Formula  Symmetry  System  Method  Remark  Mean phonon-defect scattering rate τ⁻¹ at a frequency of 2 THz [ns⁻¹]  Mean phonon-defect scattering rate τ⁻¹ at a frequency of 3 THz [ns⁻¹]  Mean phonon-defect scattering rate τ⁻¹ at a frequency of 4 THz [ns⁻¹]  Mean phonon-defect scattering rate τ⁻¹ at a frequency of 6 THz [ns⁻¹]  Mean phonon-defect scattering rate τ⁻¹ at a frequency of 8 THz [ns⁻¹]  Mean phonon-defect scattering rate τ⁻¹ at a frequency of 12 THz [ns⁻¹]
3C-SiC  F-43m  Ca on Si's site, charge +1, 3 unpaired electrons, no free-carrier scattering, 1e20 defects/cm³  r2SCAN + T-matrix and Boltzmann transport  this method missed its lab check on dopants that give free carriers; the defect's scattering is probably a little low; leaves out scattering by the defect's spin or reorientation  41  32  110  55  89  140